Calculated properties

Co<sub>2</sub>NiAl<sub>3</sub>(110) slab (#123), 8.0 Å thick film; DFT (LDA); density of states within about 0.2 eV of the Fermi energy 0.633 states/eV per atom
Sc<sub>3</sub>Pd<sub>2</sub>Ni(10-10) slab (#164), 3.9 Å thick film; DFT-HSE06; density of states within about 0.2 eV of the Fermi energy 0.523 states/eV per atom
Fe<sub>4</sub>PtNi (#47); DFT-r2SCAN (remark: doubtful: it relaxed to a cell whose proportions differ from the given one's by over 8%); density of states within about 0.2 eV of the Fermi energy 0.592 states/eV per atom; spin polarization around the Fermi energy -57.09 %; Hill shear modulus 68.19 GPa; aggregate Young's modulus Y (VRH) 183.0 GPa; largest single-site spin moment (m<sub>max</sub>) 3.091 μ_B; VRH Poisson's ratio 0.342
TaNb<sub>11</sub>(001) slab (#71), 9.8 Å thick film; DFT-HSE06; density of states within about 0.2 eV of the Fermi energy 0.670 states/eV per atom
Ca<sub>3</sub>NiIn<sub>3</sub>Ge<sub>2</sub>(10-10) slab (#189), 6.3 Å thick film; DFT-PBEsol; density of states within about 0.2 eV of the Fermi energy 0.911 states/eV per atom
Sc<sub>5</sub>RhGa<sub>4</sub>(101) slab (#123), 12.9 Å thick film; DFT-HSE06 (remark: doubtful); density of states within about 0.2 eV of the Fermi energy 0.325 states/eV per atom
Ca<sub>3</sub>Pd<sub>4</sub>Bi<sub>2</sub>(001) slab (#12), 8.9 Å thick film; DFT-HSE06; density of states within about 0.2 eV of the Fermi energy 0.229 states/eV per atom
VMnFeGa(110) slab (#216), 6.0 Å thick film; BEEF-vdW (remark: doubtful); density of states within about 0.2 eV of the Fermi energy 0.847 states/eV per atom; spin polarization around the Fermi energy -29.06 %; largest single-site spin moment (m<sub>max</sub>) 3.518 μ_B
V4Mo3 (R-3m); r²SCAN+SOC; density of states within about 0.2 eV of the Fermi energy 0.869 states/eV per atom
TiRuCoAl(110) slab (#216), 8.3 Å thick film; r²SCAN+rVV10; density of states within about 0.2 eV of the Fermi energy 0.496 states/eV per atom
YFeSi (P4/nmm), (100) surface, 10.0 Å film; AM05; density of states within about 0.2 eV of the Fermi energy 0.966 states/eV per atom; spin polarization around the Fermi energy -40.03 %; largest single-site spin moment (m<sub>max</sub>) 1.427 μ_B
NbPd(100) slab (#12), 4.5 Å thick film; DFT (LDA) (remark: doubtful); density of states within about 0.2 eV of the Fermi energy 0.820 states/eV per atom
BaCaIrGa(11-20) slab (#160), 6.5 Å thick film; DFT-HSE06; density of states within about 0.2 eV of the Fermi energy 0.656 states/eV per atom
TiNiSi<sub>2</sub> (#129); vdW-DF3-opt1; density of states within about 0.2 eV of the Fermi energy 0.724 states/eV per atom
La<sub>3</sub>Ni<sub>2</sub>Si<sub>3</sub>(110) slab (#63), 7.6 Å thick film; DFT-HSE06; density of states within about 0.2 eV of the Fermi energy 0.506 states/eV per atom
TiTaSn, (001) slab, thickness ≈ 7 Å; optB86b-vdW; density of states within about 0.2 eV of the Fermi energy 0.747 states/eV per atom